Calculated properties

1. monoclinic NbPtS4 [P2/m]: LDA (remark: doubtful: it includes the strain energy of another functional's geometry) formation energy referenced to the P-3m1 phases of PtS2 and NbS2 168.2 meV atom⁻¹